{"compound": "silicon (Si)", "space_group": "Fd-3m, No. 227", "system": "ordered B-for-Si substitution (1 per 32 Si sites), charge-neutral Si31B cell with I-43m symmetry, under [111] uniaxial tensile stress, remaining stresses zero", "method": "DFT-r2SCAN", "remark": "not checked against measurements; earlier instabilities weren't tested", "solute-induced relative change in the host's ideal strength in tension [%]": 1.5}
{"compound": "AlN", "space_group": "P63mc", "system": "ordered alloy with As on 1 of 8 N sites, wurtzite structure, neutral Al8N7As cell of symmetry P3m1, in tension along [0001], other stresses relaxed", "method": "DFT-PBEsol", "remark": "not checked against measurements; earlier instabilities weren't tested", "solute-induced relative change in the host's ideal strength in tension [%]": -33.8}
{"compound": "C", "space_group": "Fd-3m", "system": "ordered alloy with Sn on 1 of 16 C sites, neutral C15Sn cell of symmetry F-43m, in tension along [111], other stresses relaxed", "method": "RPBE", "remark": "not checked against measurements; the pure host may fail in another way; earlier instabilities weren't tested", "solute-induced relative change in the host's ideal strength in tension [%]": -81.7}